DFT results

We ran r2SCAN on an O atom (neighbours Ga at 1.86 Å (which has 4 O), Zn at 1.96 Å (5 O), In at 2.22 Å (6 O), In at 2.30 Å (5 O); 1.55 Å from the defect) at an O vacancy (charge +2; the missing O was bonded to 3 In and 1 Zn; nearest metals In at 1.8 Å, Zn at 2.2 Å, In at 2.4 Å, In at 2.6 Å and Zn at 3.3 Å) in a-InGaZnO4 cooled at a rate of 270 × 10¹² K/s (remark: such values missed their lab check; a learned potential made the glass; includes a lasting rearrangement of the glass; the sign means little, as η is near 1) and found that its quadrupole coupling C_Q of ¹⁷O is -2.02 MHz and its field-gradient asymmetry η is 0.86.